PBE gives Na₂Bi₂S₃Te (Cm) an electron effective mass m* of 0.22 m_e.